Computed values

near-interfacial As-centered dangling bond (back-bond atoms: 2 Ga) in Al2O3-covered, As-terminated GaAs(001), 0.7 Å into the GaAs from interface 1, the upper As-terminated (001) face of GaAs against Al2O3, total charge 0, reaction: among the atoms of As• + NH3, a step that breaks As-As, Al-N and N-H and forms As-N, As-H and Al-N
functional: r2SCAN
remark: one path at one site in one model; not checked against measurements
initial-state energy relative to the isolated neutral dangling bond and gas-phase NH3: -0.57 eV
relative energy of the final state (zero: separated neutral dangling bond and NH3 gas molecule): 0.18 eV